DFT results

bilayer of WSiGeN4 (N-Si-N-W-N-Ge-N from the bottom) on WSiGeN4 (N-Ge-N-W-N-Si-N from the bottom) in AbBcBbA AbBcBbA stacking, atomic planes listed from the bottom, A/B/C for anions and a/b/c for cations
functional: LDA
remark: not checked against measurements
ΔE relative to AbBcBbA BcCaCcB stacking: 47.96 meV per unit cell
distance from the top atomic plane of the lower layer to the bottom atomic plane of the upper layer: 3.662 angstrom

a parallel bilayer of WGe2N4 with its upper layer shifted 5/12 of the cell's long diagonal from AbBcBbA AbBcBbA stacking, sites lettered from the bottom, anions in capitals, AbBcBbA BcCaCcB is at 1/3
functional: r2SCAN+rVV10
remark: not checked against measurements
ΔE relative to AbBcBbA BcCaCcB stacking: 9.96 meV per unit cell
distance from the top atomic plane of the lower layer to the bottom atomic plane of the upper layer: 2.906 angstrom
electrostatic potential step Δφ across the slab (vacuum above minus below): 79.3 mV

bilayer of MoSiGeN4 (N-Si-N-Mo-N-Ge-N from the bottom) on MoSi2N4 in AbBcBbA CaAbAaC stacking, registry given bottom first, anions in caps, strained to a shared lattice constant a
functional: r2SCAN+rVV10
remark: not checked against measurements
ΔE relative to AbBcBbA BcCaCcB stacking: 0.01 meV per unit cell
distance from the top atomic plane of the lower layer to the bottom atomic plane of the upper layer: 2.991 angstrom
electrostatic potential step Δφ across the slab (vacuum above minus below): -724.8 mV
interlayer C-mode frequency (rigid-layer approximation): 18.1 cm^-1
rigid-layer breathing mode frequency: 32.5 cm^-1
Δn_e transferred from the lower to the upper layer: 2.91 ×10¹² cm⁻²